Simulation summary

Within PBEsol on r2SCAN+rVV10 geometries, BaTiO3 (perovskite, 8 f.u. cell, 1 Sr in place of Ba, 1 Hf in place of Ti) (stress-free crystal modeled by one SQS with R3m symmetry, pseudocubic lattice constants a ≤ b ≤ c) (remark: this method missed its lab check) is found to have an ion-clamped dielectric constant in the a direction of 5.71, a high-frequency dielectric constant along b of 5.71 and an optical-frequency dielectric constant for E ∥ c of 5.71.
[Fe(C2H8N2)(H2O)4]²⁺ + C2H8N2 = [Fe(C2H8N2)2(H2O)2]²⁺ + 2 H2O (aqueous) (ligand, in any protonation state: ethylenediamine) was studied in ωB97M-V/SMD//B3LYP-D4 with no outer waters (remark: this method missed its lab check; the method's mean absolute error on like measurements is 9.3 log units), where its common logarithm of the equilibrium binding constant at 25 °C equals 8.5 and its ΔG° of reaction at 25 °C equals -48.7 kJ/mol.
Within PBEsol on r2SCAN geometries, Ir migration by the vacancy mechanism in WC in P-6m2 (on W's site, paired with a vacancy of W) (remark: not checked against measurements; activation energies built on it missed their lab check) is found to have a migration energy in the (001) plane of 4.38 eV, an upper-bound activation energy for migration in three dimensions of 4.45 eV and an E_saddle,max (solute hops) − E_min (solute–vacancy pair) of 4.38 eV.
The La–Nb complex (La_Zr–Nb_Zr) in monoclinic ZrO2 in P2_1/c (charge +1, spin 1/2, about C1 symmetry, nucleus: Zr with 7 O at 2.03 to 2.51 Å, 2.51 Å from the atom with the most spin) was studied in HSE06 (remark: a lower, rearranged state exists; the isotropic part is numerically unsure by about 3 MHz; the isotropic part lacks core polarization), where its isotropic component of the ⁹¹Zr hyperfine tensor equals 14.0 MHz.
The band of the bend of GeH bonded to three Ge (10 modes per cell) at the reacting site before the step Ge-H* + Hf(NMe2)4 → Ge-Hf(NMe2)3* + HNMe2 on Ge(111) slab with a single H atom adsorbed on every top-layer atom (lateral cell size 1.2 nm²) was studied in PBEsol (remark: not checked against measurements), where its infrared intensity I⊥ (per cell, field perpendicular to the surface plane) equals 0.0 km/mol.
one F atom on suspended monolayer hexagonal BN with a 21.8° tilt boundary composed of pentagon and heptagon rings that has N–N bonds (incident from the upper side and resting where it lands, relaxed defect with inequivalent faces) was studied in r2SCAN+rVV10, where its harmonic wavenumber ν̃ of the highest-frequency guest mode (rigid membrane) equals 607 cm^-1, its 2nd highest harmonic vibrational frequency of the guest (sheet fixed) equals 268 cm^-1 and its 3rd largest harmonic wavenumber from the guest-only partial Hessian (sheet fixed) equals 253 cm^-1.
Within r2SCAN+rVV10, the band of the Si-O stretch of OH bonded to Si (mixed with the bend of OH bonded to Si; motion of the slab's own bonds; one mode per cell) at the reacting site after the step O-MoOCl3* + H2S → O-MoOCl2(SH)* + HCl (earlier: MoOCl4 binds at O-H and loses Cl as HCl) on hydroxylated (101) face of α-cristobalite SiO2 with 4.9 OH nm⁻² present as single silanols (lateral cell size 1.6 nm²) (remark: such values missed their lab check in r2SCAN+rVV10; the product may have lower forms) is found to have a harmonic normal-mode frequency of 943 cm^-1.
Within binary-encounter-Bethe (BEB) theory on G0W0 levels//ωB97X-D3(BJ), gaseous CF2 (name: difluorocarbene) (remark: not checked against measurements) is found to have an electron energy at the ionization cross section maximum of 112 eV.
Within HISS, a Si vacancy near the interface of Si2N2O on Si(001) (2.3 Å into the Si from interface 1, at a site bonded to 4 Si, Fermi level at the VBM of Si, against Si) (remark: one site in one model; a nearby site is lower; a lower state of another sort isn't counted; includes a wider rearrangement of the stack; not checked against measurements) is found to have an E_form(q = +1) of 2.49 eV.
Within rev-vdW-DF2, SiH2Cl2 adsorbate on a clean ZrN(100) substrate (intact molecule, surface coverage 0.73 nm^-2) (remark: at best metastable, as a reacted form is lower in r2SCAN+rVV10) is found to have a shortest bond length between an Cl atom of the adsorbate and an Zr atom of the surface of 2.69 angstrom.
Co at the coincidence interface of Rh(111) with bcc Ta(110) (most compressed Rh site, 0.75 nm² per solute atom, 6:5 surface-cell supercell match, 19.5° in-plane twist, strain of -0.4% and -2.4% applied to Ta) was studied in r2SCAN (remark: not checked against measurements; an idealized interface, with no sites tried inside the Ta), where its impurity segregation energy with respect to the substitutional position in bulk Rh (negative = attractive) equals 0.04 eV.
Within r2SCAN+rVV10, an unsupported (-111) nanosheet comprising 6 cationic layers of m-Hf0.5Zr0.5O2 (P21/c) (alternating Hf/Zr cation planes, unpassivated, 2 In_Hf + 1 V_O per 44 Å² surface cell, dopants in the subsurface (second) cation layer) (remark: not checked against measurements; includes a move of the O vacancy to the surface) is found to have a mean In ECoN of 6.45, a mean In bond distance of 2.210 angstrom, an average q_Bader(In) of 2.00 e, a minimum distance between indium atoms of 3.35 angstrom, a d_min(In–V_O) of 4.67 angstrom and an average change in bond vectors far from the dopants of 0.05 angstrom.
The Hf–Zn complex (Hf_Al–Zn_Al) in alpha-Al2O3 in R-3c (lowest-energy configuration for each charge state) was studied in r2SCAN (remark: the supercell may bias an open shell's anisotropy; not checked against measurements), where its linear strain dependence of the formation energy under in-plane biaxial tension on (001), defect charge -1, Fermi level pinned at the valence band edge equals -548 meV/%, its strain derivative of the defect formation energy for uniaxial stress along [100] (tensile strain positive), charge state -1, EF at the VBM, minimum over defect orientations equals -225 meV/% and its maximum strain derivative of the defect formation energy over orientations, uniaxial tension along [100], charge state -1, Fermi level at the VBM equals -166 meV/%.
Within RPBE ΔSCF on r2SCAN+rVV10 geometries, a surface Rh atom (bonded to 9 Rh, and to Si of the adsorbate; 0.1 Å above the adsorbate-free surface's top heavy atom; one of 2 alike) beside reacted SiH2 (split into SiH (on Rh) and H (on Rh)) on clean Rh(111) (at a coverage of 1.01/nm²) (remark: its lab check passed, but had no case like this; other products may be lower) is found to have a Rh 3d5/2 binding energy (referenced to the Fermi level, calibrated to one measured line) of 306.93 eV and an EB(Rh 3d5/2) − EB(substrate Rh 3d5/2) of -0.29 eV.
Within ωB97M-V/SMD//B3LYP-D4, TS2 (Al(NH2)2(NH3)-NHAl(NH2)2(NH3) + H3PO4, Al–N cleavage, AlN cluster model, aq.) (3 further explicit waters, etchant at 1 mol/L, a path on which the metal first binds the new group; at this point: Al-N breaks) is found to have a Wiberg index of the scissile Al–N bond to the leaving group of 0.07, a charge of the central Al in Knizia's intrinsic atomic orbital scheme of 1.44 e and a leaving N atom charge (IAO) of -1.07 e.
Within harmonic transition-state theory on optB88-vdW//rev-vdW-DF2, SiH4(a) → SiH3(a) + H(a) on Si-terminated NbSi2(10-12) predosed to a coverage of 16.9 Nb atoms/nm² (simulation cell of 1.53 nm² in the surface plane) (remark: the same calculation in rev-vdW-DF2 missed its lab check on clean surfaces' barriers; the surface itself rearranges; the layer rearranges into a lower form than its reference; an adsorbed state may be short-lived; it may split as it lands; counts from the reactant's rearranged layer; the layer is metastable) is found to have a log10(k1/s⁻¹), forward step, T = 200 °C of 12.9, a log10(k1/s⁻¹), forward step, T = 300 °C of 12.9 and a log10(k1/s⁻¹), forward step, T = 400 °C of 12.9.
the aqueous cleavage of the Ga-As bond of Ga(OH)2(H2O)-AsH2 (a cluster model of GaAs) by HF (no further explicit waters, etchant at 1 mol/L, a path on which the metal first binds the new group) was studied in ωB97M-V/SMD//B3LYP-D4 (remark: this method missed its lab check; in ωB97M-V/SMD it lies below a neighboring minimum, so is no barrier from that side; the vibrations don't confirm a saddle; includes the metal's uptake of water; the metal may hold too few waters), where its Gibbs free energy change from the isolated reactants to transition state 3 (gallium–arsenic bond scission) at 25 °C equals -16.7 kJ/mol.
The Sr–H complex (Sr_Hf–H_i) in HfO2 in Pca2_1 (charge -3, C1 symmetry, local vibrational mode: the highest of 3) was studied in HSE06 at r2SCAN's lattice, where its mode frequency (harmonic) equals 1471 cm^-1.
Within r2SCAN, a Zn atom (bonded to 4 O; 3.81 Å from the defect) at an O vacancy (charge 0; the missing O was bonded to 3 In and 1 Zn; nearest metals Zn at 1.5 Å, In at 2.1 Å, In at 2.1 Å, In at 2.6 Å and In at 3.5 Å) in amorphous indium gallium zinc oxide with an atomic ratio of In:Ga:Zn = 2:1:1 (remark: such values missed their lab check; a learned potential made the glass; it may ionize in a larger cell) is found to have a C_Q(⁶⁷Zn) of 20.9 MHz and an electric field gradient asymmetry parameter of 0.70.
a bilayer of GaSe-type In2SSe (S-In-In-Se from the bottom) sliding from AbbA BaaB to AbbA CbbC stacking (sites lettered from the bottom, anions in capitals) was studied in r2SCAN+rVV10, where its unit-cell parameter frozen at the single-layer value equals 3.930 angstrom.
gaseous Ta(CF3)Cl4 (name: tetrachloro(trifluoromethyl)tantalum) was studied in G0W0@ωB97X-D3(BJ)//ωB97X-D3(BJ) (remark: not checked against measurements), where its binding energy of occupied level 7, counted from the highest, with levels of like energy grouped equals 13.7 eV, its binding energy of occupied level 8, counted from the highest, with levels of like energy grouped equals 13.8 eV, its binding energy of occupied level 9, counted from the highest, with levels of like energy grouped equals 14.3 eV, its binding energy of occupied level 10, counted from the highest, with levels of like energy grouped equals 14.7 eV, its binding energy of occupied level 11, counted from the highest, with levels of like energy grouped equals 15.1 eV and its binding energy of occupied level 12, counted from the highest, with levels of like energy grouped equals 15.1 eV.
The Mg–Si complex (Mg_Si–Si_N) in beta-Si3N4 (charge +1, on the N site with 3 Si at 1.73 Å, atom: Si with 3 N at 1.88 to 2.02 Å, part of the defect) was studied in HSE06 ΔSCF on r2SCAN geometries (remark: such values missed their lab check; the frozen core may make Si's shifts 10 to 20% too large), where its Si 2p core-electron binding energy shift (ΔCEBE) relative to the pristine lattice equals -0.50 eV.
AlSb (F-43m) with Ge on 6.25% of the Sb sites (1.1×10²¹ cm⁻³) (periodic array of neutral dopants, at the undoped r2SCAN+rVV10 lattice, no spin-orbit coupling) was studied in TASK on r2SCAN geometries (remark: not checked against measurements), where its number of delocalised holes introduced per dopant equals 1.
Within r2SCAN on HSE06 geometries, Mn on Ga's site in InGaZnO4 in P2/m (Ga and Zn ordered in rows, charge -1, spin 5/2, about Cs symmetry, nucleus: Zn with 4 O at 1.93 to 2.01 Å, 3.33 Å from the atom with the most spin, mean of 2 alike) (remark: the sign means little, as η is near 1) is found to have a ⁶⁷Zn electric quadrupole coupling e²qQ/h of -8.51 MHz.